## LiBGeS4 (C2)
PBEsol results
relative energy vs. the I-4 ordering with 100% heteroatomic pairs: 128.2 meV atom⁻¹

## K2InGaTe4 (C2)
r2SCAN results
remark: doubtful: the cells may differ in a second way, such as a distortion that only some of them made, so their differences needn't come from the stated change
relative energy vs. the I-4 ordering with 100% heteroatomic pairs: -4.792 meV atom⁻¹

## CaAgAsS4 (C2)
r2SCAN results
remark: doubtful: the cells may differ in a second way, such as a distortion that only some of them made, so their differences needn't come from the stated change
relative energy vs. the I-4 ordering with 100% heteroatomic pairs: -30.47 meV atom⁻¹